| compound | symmetry | theory | net spin moment [μB/atom] |
|---|---|---|---|
| U2SiAs | C2/m | DFT (r2SCAN) | 0.00 |
| alpha-Li3BN2 | - | r2SCAN+rVV10 | 0.00 |
| Ac2ZnTiO6 | Fm-3m | r2SCANh | 0.00 |
| GdBC | P-6m2 | DFT (r2SCAN) | 0.00 |
| LaPd2Tl | Fm-3m | DFT (r2SCAN) | 0.00 |
| CuAlTe2 | Pmc2_1 | DFT (r2SCAN) | 0.00 |
| WO2I2 | I4/mmm | vdW-DF-cx | 0.00 |
| Sr2SiSe4 | P2_1/m | r2SCAN+rVV10 | 0.00 |
| W2Os2Pt | Cmcm | DFT (r2SCAN) | 0.00 |
| Li4O(OH)2 | C2/m | DFT (r2SCAN) | 0.00 |
| Cu3CdZnIn | P6_3mc | DFT (r2SCAN) | 0.00 |
| NaAlGe3O8 | Cm | DFT (r2SCAN) | 0.00 |
| TlGeSbTe3 | P3m1 | r2SCAN+rVV10 | 0.00 |
| tetragonal BaWO4 | - | DFT (r2SCAN) | 0.00 |
| Th2Zn | I4/mcm | DFT (PBE) | 0.00 |
| 1T-TaS2 | - | rev-vdW-DF2 | 0.00 |